{"formula": "C10H12N4OS", "sg": "P-1", "xc": "HSE06", "theoretical least direct gap [eV]": 4.32, "theoretical band gap with spin-orbit coupling [eV]": 4.32}
{"formula": "CsNa2Be6(BO3)5", "sg": "#5", "xc": "HSE06", "theoretical least direct gap [eV]": 6.19, "theoretical band gap with spin-orbit coupling [eV]": 6.19}
{"formula": "AgBi2F8", "sg": "#12", "xc": "HSE06", "theoretical least direct gap [eV]": 2.21, "theoretical band gap with spin-orbit coupling [eV]": 2.13}
{"formula": "TlCr2PaO8", "sg": "#12", "xc": "HSE06", "theoretical least direct gap [eV]": 2.35, "theoretical band gap with spin-orbit coupling [eV]": 2.05}
{"formula": "Hf2ON2", "sg": "P1", "xc": "HSE06", "theoretical least direct gap [eV]": 3.21, "theoretical band gap with spin-orbit coupling [eV]": 3.00, "theoretical least direct gap with spin-orbit coupling [eV]": 3.21}
{"formula": "CsAt2F", "sg": "#123", "xc": "HSE06", "theoretical least direct gap [eV]": 1.67, "theoretical band gap with spin-orbit coupling [eV]": 0.99, "theoretical least direct gap with spin-orbit coupling [eV]": 0.99}
{"formula": "Ba2Ag2SeSF2", "sg": "#99", "xc": "HSE06", "theoretical least direct gap [eV]": 2.38, "theoretical band gap with spin-orbit coupling [eV]": 2.33}
{"formula": "Na2PuO4", "sg": "#55", "xc": "r2SCAN", "theoretical least direct gap [eV]": 0.85, "theoretical band gap with spin-orbit coupling [eV]": 0.70}
{"formula": "BaMn2PN", "sg": "#63", "xc": "HSE06", "theoretical least direct gap [eV]": 1.18}
{"formula": "Na2DyYS4", "sg": "#10", "xc": "HSE06", "remark": "4f levels left out", "theoretical least direct gap [eV]": 3.23}
{"formula": "Na3AgU2Te6", "sg": "#12", "xc": "HSE06", "theoretical least direct gap [eV]": 1.49}
{"formula": "Sr2NbMoO6", "sg": "#12", "xc": "HSE06", "theoretical least direct gap [eV]": 1.85}
{"formula": "BaTa2O6 (barium metatantalate)", "sg": "#12", "experiment": "BaTa2O6 (orthorhombic): band gap 4.1 eV; BaTa2O6 (tetragonal, P4/mbm): band gap 3.8 eV", "xc": "HSE06", "theoretical least direct gap [eV]": 5.73, "theoretical band gap with spin-orbit coupling [eV]": 5.58, "theoretical least direct gap with spin-orbit coupling [eV]": 5.72}
{"formula": "C22H27Cl2NPb", "sg": "C2", "xc": "HSE06", "theoretical least direct gap [eV]": 5.22, "theoretical band gap with spin-orbit coupling [eV]": 5.13, "theoretical least direct gap with spin-orbit coupling [eV]": 5.19}
{"formula": "CaAgAs", "sg": "P4/nmm", "xc": "HSE06", "theoretical least direct gap [eV]": 0.35, "theoretical band gap with spin-orbit coupling [eV]": 0.27, "theoretical least direct gap with spin-orbit coupling [eV]": 0.27}
{"formula": "Er2HfS5", "sg": "#62", "xc": "HSE06", "remark": "4f levels left out", "theoretical least direct gap [eV]": 2.07, "theoretical band gap with spin-orbit coupling [eV]": 2.02, "theoretical least direct gap with spin-orbit coupling [eV]": 2.02}
{"formula": "Ac2SiO4(CO3)", "sg": "P-1", "xc": "r2SCAN", "theoretical least direct gap [eV]": 5.55, "theoretical band gap with spin-orbit coupling [eV]": 5.48}
{"formula": "Cs2Cu(CO3)2", "sg": "#43", "xc": "HSE06", "theoretical least direct gap [eV]": 3.68}
{"formula": "CsLiNpBr6", "sg": "#163", "xc": "HSE06", "theoretical least direct gap [eV]": 3.25}
{"formula": "Cs3TlCl6", "sg": "P21/c", "xc": "r2SCAN+rVV10", "theoretical least direct gap [eV]": 3.22, "theoretical band gap with spin-orbit coupling [eV]": 3.09}
{"formula": "K2ZrS4", "sg": "#61", "xc": "HSE06", "theoretical least direct gap [eV]": 2.82, "theoretical band gap with spin-orbit coupling [eV]": 2.81}
{"formula": "Ba4Fe2S4I5", "sg": "#87", "xc": "HSE06", "theoretical least direct gap [eV]": 2.47, "theoretical band gap with spin-orbit coupling [eV]": 2.41}
{"formula": "Hg3BeTe4", "sg": "I-42m", "xc": "GW (G0W0 from r2SCAN)", "theoretical least direct gap [eV]": 0.90, "quasiparticle weight at valence top": 0.74, "quasiparticle weight at conduction bottom": 0.76, "theoretical band gap with spin-orbit coupling [eV]": 0.64, "theoretical least direct gap with spin-orbit coupling [eV]": 0.64}
{"formula": "RbHoSeS", "sg": "R3m", "xc": "r2SCAN+rVV10", "remark": "4f levels left out", "theoretical least direct gap [eV]": 3.08}